Simulation summary

HSE06+D3(BJ) run on O vacancy near the a-HfO2/monolayer-WS2 interface, 3.2 Å into the amorphous HfO2 from interface 1, at a site bonded to 3 Hf (remark: one site in one model; a lower structure may be missing; this method missed its lab check) finished: ε(+2/+1) − E_VBM (monolayer WS2) = 1.69 eV, transition level below conduction band of monolayer WS2 (+2/+1) = 0.38 eV, +2/+1 CTL referenced to the VBM of amorphous HfO2 = 2.97 eV, trap level (+2/+1) below EC of a-HfO2 = 2.59 eV